Computed values

HSEsol gives AlB2Sb2P in P3m1, No. 156 a theoretical band gap of 0.00 eV.

DFT-r2SCAN gives an isolated sheet of Mo3S4Se2 (under an in-plane biaxial strain of -1%) (remark: doubtful) an ionization energy of 6.19 eV.

DFT-PBE predicts that Sr2ZrTiO6 in P4/mmm, No. 123 (external pressure of 1.5 GPa) (remark: doubtful) has a hole mass (harmonic mean over directions) of 1.304 m_e.

DFT-PBEsol predicts that ordered Ga0.75Al0.25N in Cm, No. 8 (-1.5% strain applied along the [001] axis) has a lattice constant a of 11.63 Å, a lattice constant b of 3.180 Å, a lattice constant c of 5.394 Å, a density of 5.487 g/cm³, a mean distance to the nearest neighbour of 1.913 Å and a shortest distance from Ga to its first shell of neighbours of 1.926 Å.

PBE+U gives MgEuPb in Pnma, No. 62 a formation energy of -0.46 eV per atom.

GFN1-xTB (tight binding) gives SnSi6Ge7 in R3, No. 146 (+0.8% (0001) biaxial strain) a theoretical band gap of 0.37 eV.

LAK predicts that NbTaSi2 in Pmmm has a density of states within about 0.2 eV of the Fermi level of 0.427 states/eV per atom and a mean Fermi velocity of 7.923 10⁵ m/s.

DFT-PBEsol predicts that alpha-Ga4GeO8 in C2/m (-2% biaxial strain in the (010) plane) has a longest distance from Ga to its first shell of neighbours of 2.043 Å and a strain normal to the (010) plane of 1.321 %.